Computed values

Compound, Symmetry, Theory, Result
NpO2(IO3), Pna21, r2SCAN shifted to the HSE06 gap, a-axis refractive index at 589 nm 1.90; index of refraction for b-polarized light (589 nm) 2.02; refractive index n in the crystallographic c direction at λ = 589 nm 1.88
At1 Li1, "P63mc, no. 186", r2SCAN+rVV10 shifted to the HSE06 gap, refractive index for 589 nm light polarised normal to the c axis 1.97; refractive index n in the crystallographic c direction at λ = 589 nm 1.98
Co1 K2 Pt2 S4, "C2/m, no. 12", r2SCAN shifted to the HSE06 gap, index of refraction for b-polarized light (589 nm) 2.65; refractive index n at 57° from [100] (λ = 589 nm) 2.71; n at 589 nm along the indicatrix axis 27° from the crystallographic c axis 3.10
Cu2NiF8, P21/c, r2SCAN+U shifted to the HSE06 gap, index of refraction for b-polarized light (589 nm) 1.69; n at 589 nm along the indicatrix axis 31° from the crystallographic c axis 2.38; refractive index n at 50° from [100] (λ = 589 nm) 2.44
F8 Ge4 Mg1 O16 V8, "P1, no. 1", r2SCAN+U shifted to the HSE06 gap, refractive index n at 37° from [100] (λ = 589 nm) 1.82; n at 589 nm along the indicatrix axis 45° from the crystallographic c axis 2.17; 589 nm refractive index along an indicatrix axis inclined at 37° to b 2.92
Ca1 P4 Sr2 U1, "P2/m, no. 10", r2SCAN+rVV10 shifted to the HSE06 gap, index of refraction for b-polarized light (589 nm) 3.38; n at 589 nm along the indicatrix axis 49° from the crystallographic c axis 3.52; refractive index n at 30° from [100] (λ = 589 nm) 4.18
Cl2 Cs2 F2 Mn1, "I4/mmm, no. 139", r2SCAN+U+rVV10 shifted to the HSE06 gap, refractive index for 589 nm light polarised normal to the c axis 1.66; refractive index n in the crystallographic c direction at λ = 589 nm 1.69
Be1 Br6 Mg2, "C2/c, no. 15", r2SCAN+rVV10 shifted to the HSE06 gap, n at 589 nm along the indicatrix axis 53° from the crystallographic c axis 1.77; index of refraction for b-polarized light (589 nm) 1.79; refractive index n at 24° from [100] (λ = 589 nm) 1.80
Au1 Cl6 In1 K2, "P1, no. 1", r2SCAN+rVV10 shifted to the HSE06 gap, n at 589 nm along the indicatrix axis 63° from the crystallographic c axis 1.77; n at 589 nm along the indicatrix axis 31° from the crystallographic c axis 1.79; refractive index n at 21° from [100] (λ = 589 nm) 1.88
Cl4 Hg3 In4, "Amm2, no. 38", r2SCAN+rVV10 shifted to the HSE06 gap, a-axis refractive index at 589 nm 3.60; index of refraction for b-polarized light (589 nm) 4.76; refractive index n in the crystallographic c direction at λ = 589 nm 3.27
Cr1 Cs1 O6 Te1, "P312, no. 149", r2SCAN shifted to the HSE06 gap, refractive index for 589 nm light polarised normal to the c axis 2.13; refractive index n in the crystallographic c direction at λ = 589 nm 1.96
C8H13BaCoNO10, P-1, r2SCAN+U+rVV10 shifted to the HSE06 gap, refractive index n at 20° from [100] (λ = 589 nm) 1.63; refractive index at 589 nm approximately along c* 1.66; 589 nm refractive index along an indicatrix axis inclined at 46° to b 1.70